DFT results

trigonal hafnium nickel arsenide HfNi2As2 (P-3m1, no. 164), neutral Hf-on-Ni antisite, 30-site supercell, all Δμ = 0 relative to the elemental phases; AM05 (remark: doubtful: it includes the strain energy of another functional's geometry); formation energy E_f: -0.12 eV
monoclinic In2BiSbTe4 (P2/m, no. 10), neutral missing Bi atom, 32-site supercell, all Δμ = 0 relative to the elemental phases; r2SCAN+D3(BJ) (remark: doubtful); formation energy E_f: 0.07 eV